First-principles data

MgAl (P4/mmm), (201) surface
functional: r2SCAN
work function Φ: 3.83 eV

orthorhombic Y<sub>2</sub>GeP (Cmcm), (131) face
functional: r2SCAN
specific surface energy: 1.11 J/m²

orthorhombic ordered InAs<sub>0.25</sub>P<sub>0.75</sub> (Amm2)
functional: strained cells' levels (r²SCAN, without spin-orbit coupling)
electron deformation potential: 6.4 eV

Ti4Ni2O (Fd-3m)
functional: r2SCAN
ρ: 6.01 g/cc
energy above the convex hull of competing phases: -66 meV atom⁻¹
cohesive energy: 5.56 eV per atom
density of states at the Fermi level: 0.64 per eV per atom

Sb2Te2S (R-3m)
functional: Boltzmann equation in r²SCAN+D4
proportion of κ<sub>L</sub> due to wave-like phonon tunnelling at 300 K (Boltzmann equation, r2SCAN): 16.00 %
orientation-averaged phonon thermal conductivity at 300 K from r²SCAN Boltzmann transport calculations: 1.42 W/m·K
average phonon linewidth-to-frequency ratio at 300 K from the Boltzmann transport equation with r2SCAN: 6.60 %
smallest eigenvalue of the κ<sub>L</sub> tensor at 300 K (r2SCAN-BTE): 0.53 W/m·K
max-to-min anisotropy ratio of the phonon thermal conductivity at 300 K from r²SCAN BTE calculations: 3.55

tetragonal TiAg<sub>2</sub> (P4/nmm)
functional: r²SCAN with the coupling to phonons
Sommerfeld coefficient γ (r2SCAN, SOC-corrected where applicable): 4.81 mJ/(mol K²)

orthorhombic barium bismuth tantalate (Fmm2)
functional: HSE06
theoretical band gap: 3.77 eV

rhombohedral CsTe<sub>2</sub>O<sub>6</sub> (R-3m)
functional: r2SCAN
magnetic moment per atom: 0.00 μB per atom

orthorhombic Zr<sub>2</sub>Co<sub>3</sub>Ge<sub>4</sub> (Cmce), (001) face
functional: r2SCAN
work function Φ: 4.20 eV

CdNiF6 (R-3)
functional: r²SCAN+U
ρ: 4.83 g/cc
energy above the convex hull of competing phases: -68 meV atom⁻¹

Li6Sr5 (Cmmm), wavelength: 555, thickness: 10
functional: PBEsol
CIELAB b*: 5
CIELAB chroma C*<sub>ab</sub>: 5
fraction of incident solar radiation absorbed by a flat surface: 19 %
visible light transmittance of a film 10 nm thick: 71.8 %
hyperbolic bandwidth: 0.00 eV
variation of reflectance R with polarisation at 555 nm: 5 points

BiSn3Te4 (R-3m), (01-12) surface
functional: r²SCAN+rVV10
work function Φ: 4.02 eV

monoclinic HfV<sub>2</sub>O<sub>6</sub> (C2/m)
functional: r²SCAN+U with independent particles and r²SCAN+U's gap, at long wavelengths
independent-particle birefringence Δn in the long-wavelength limit: 0.181
long-wavelength refractive index (IPA): 2.21

hexagonal Cu<sub>2</sub>Sn (P6<sub>3</sub>/mmc)
functional: r2SCAN
ratio of the two largest principal plasma energies (smaller/larger): 0.87
fraction of incident solar radiation absorbed by a flat surface: 19 %
−Re(ε)/Im(ε) at a wavelength of 1550 nm: 0.22
reflectance R at λ = 1550 nm: 80 %
variation of reflectance R with polarisation at 1550 nm: 6 points

chalcopyrite AuInS<sub>2</sub>, (101) face
functional: r2SCAN
specific surface energy: 0.13 J/m²

LiYNiF6 (P42nm)
functional: r²SCAN+U
ρ: 3.96 g/cc
energy above the convex hull of competing phases: 82 meV atom⁻¹

tetragonal Zr<sub>2</sub>CuSb<sub>3</sub> (P-4m2)
functional: r2SCAN
E<sub>form</sub>: -0.53 eV per atom

tetragonal Ca<sub>5</sub>Ge<sub>3</sub>F (I4/mcm)
functional: HSE06
theoretical band gap: 0.00 eV

zinc-blende Ge<sub>0.5</sub>Si<sub>0.5</sub>, (210) face
functional: r2SCAN
specific surface energy: 1.38 J/m²

triclinic Nb<sub>2</sub>MoO<sub>8</sub> (P1)
functional: r²SCANh
static dielectric constant ε<sub>0</sub>: 21.2

Ho3O2Se (P-3m1)
functional: r2SCAN
E<sub>form</sub>: -2.57 eV per atom

CsK(ClO4)2 (R-3m)
functional: r²SCANh
E<sub>form</sub>: -0.73 eV per atom

tetragonal La<sub>2</sub>ZnSb<sub>4</sub> (P-4m2)
functional: isotropic Eliashberg theory in r²SCAN
superconducting critical temperature T<sub>c</sub> from the isotropic Eliashberg equations: 0.1 K

rhombohedral CdGa<sub>4</sub>Sb<sub>4</sub>S (R3m)
functional: HSE06+D3
E<sub>form</sub>: -0.29 eV per atom